Simulation summary

Within DFT-r2SCAN, an O vacancy near the SiO2 interface on the polar faces of 4H-SiC (model 3) (1.9 Å into the amorphous SiO2 from interface 1, the Si face, (0001), of 4H-SiC against SiO2, total charge 0, reaction: Si-Si + H2 → Si-H + H-Si) (remark: one path at one site in one model; not checked against measurements) is found to have an apparent activation energy relative to the separated neutral site and gas-phase H2 of 1.78 eV and an energy change from the isolated neutral site and gaseous H2 to the final state of -0.81 eV.